Simulation summary

HSE06 run on Hf0.5Zr0.5O2/SiO2 (IL)/Si(001), Zr atom (bonded to 5 O at 2.00 to 2.37 Å and 1 H at 2.28 Å; bonded to the added H; 4.8 Å into the amorphous Hf0.5Zr0.5O2 from the SiO2/Hf0.5Zr0.5O2 interface nearest the channel's upper face) at interstitial H (charge -1; 4.4 Å into the amorphous Hf0.5Zr0.5O2 from the SiO2/Hf0.5Zr0.5O2 interface nearest the channel's lower face) in a stack (remark: one small model of the interface; includes a wider rearrangement of the stack) finished: ground-state Zr partial charge from intrinsic atomic orbitals = 1.59 e
HSE06 run on amorphous Al2O3 with an amorphous ZrO2 overlayer, Zr atom (bonded to 6 O at 2.06 to 2.26 Å; 2.4 Å from the defect's centre; 4.7 Å into the amorphous ZrO2 from the interface) at an O vacancy (charge +2; 5.7 Å into the amorphous ZrO2 from the interface) in a stack (remark: one small model of the interface; includes a wider rearrangement of the stack) finished: ground-state Zr partial charge from intrinsic atomic orbitals = 1.61 e